Computed values

1. carbon (space group Fd-3m): r²SCAN ρ 3.54 g/cm^3; vs expt.: density = 3.52 g/cm³ (diamond, natural)
2. ZnWSiN4 (space group P21): r²SCAN net magnetization 0.00 μB per atom
3. PtCu2P2 (space group Pc): r²SCAN+rVV10 average volume per atom 14.0 Å^3/atom
4. AuGaTiS4 (space group P21/c): r²SCAN+rVV10 net magnetization 0.00 μB per atom
5. Al2VO4 (space group C2): HSE06 formation energy from the elements -2.94 eV atom⁻¹
6. Ta5WAs3 (space group Pnnm): r²SCAN net magnetization 0.00 μB per atom
7. LaMo2O6 (space group C2/m): r²SCAN+U bulk modulus B0 166 GPa
8. Zn3GaN3 (0001) surface (space group R3m): r²SCAN E_surf 1.10 J/m2
9. La3Nb2Ge2 (space group Cmmm): r²SCAN (remark: the magnetic order is undecided) largest atom-resolved magnetic moment 0.21 μB, saturation magnetic polarisation Js 0.00 T, abs(P(EF)) 0.00 %, magnetic energy difference ΔE = E_other − EFM (lowest-energy other order) -3 meV per magnetic atom
10. Y3Ga8 (space group C2/m), nonmagnetic calculation: r²SCAN average volume per atom 19.9 Å^3/atom
11. Tl2Sn2TaO5 (space group P1): r²SCAN formation energy from the elements -1.67 eV atom⁻¹
12. WSi (space group P4/nmm), nonmagnetic calculation: r²SCAN ρ 12.58 g/cm^3, cohesive energy per atom 6.55 eV atom⁻¹, N(EF) 0.192 per eV per atom